Computed values

| compound | symmetry | case | theory | result | expt. |
|---|---|---|---|---|---|
| PtPd2Ni3Si3 | Amm2 | (010) surface, 5.2 Å film | PBEsol | average nearest-neighbour interatomic distance 2.314 Å; extent of the slab's atomic coordinates along the surface normal 3.883 Å; minimum interatomic distance 2.270 Å | - |
| InAu3(100) surface | Pmmn | 9.4 Å thick | LDA | WF 5.2 eV | - |
| orthorhombic TiBaO3 | - | neutral interstitial hydrogen, 30-atom supercell | revPBE | calculated widest gap in the density of states around EF 2.148 eV; calculated E_LUMO − E_HOMO 0.000 eV | undoped TiBaO3 (tetragonal perovskite): band gap 3.2 eV (approximate value) |
| Mg3Cd | Pm-3m | - | PBEsol | mean density of states in a window of roughly ±0.2 eV centred on EF 0.406 states/eV per atom; average Fermi velocity 10.36 10⁵ m/s | - |